trigonal CoCuIn3 (space group P3m1)
functional: LDA
calculated band-gap energy: 0.0 eV